CdTl4OCl4 (I4/mmm), neutral thallium vacancy, 30-atom cell, from the pure elements; SevenNet-0 (machine-learned potential) (remark: doubtful: it includes the strain energy of another functional's geometry); defect formation energy 0.67 eV
(100)-oriented GaLiSSe surface (Pmn2_1), 7.8 Å film; PBE; EA 3.49 eV
InSc5N6 (C2/m); PET-MAD-S 1.6 (machine-learned potential); frequency of the lowest Γ-point optical mode (negative values denote imaginary frequencies) 135.9 cm⁻¹
Sn6Ge3Si5 (P1), neutral silicon vacancy (next to 1 Ge and 3 Si), 28-atom cell, from the pure elements; r2SCAN; defect formation energy 2.07 eV
(11-20)-oriented Ge2SiC surface (P3m1), 7.1 Å film; r2SCAN; average nearest-neighbour interatomic distance 2.046 Å; film thickness (nucleus to nucleus) 6.569 Å; shortest interatomic distance 1.883 Å
(110)-oriented AgI surface (Fm-3m), 12.7 Å film; PBE0@PBE; calculated smallest direct gap 2.596 eV; vs expt.: bulk AgI (wurtzite, P63mc): band gap 2.8 eV (300 K)
thortveitite-type In2Ge2O7 (C2/m), (110) surface, 10.5 Å film; PBEsol; surface formation energy 0.92 J m-2
(11-20)-oriented CuPt-ordered Ga0.5Al0.5As surface (R3m), 10.0 Å film; MACE-MPA-0 (machine-learned potential); surface formation energy 0.62 J m-2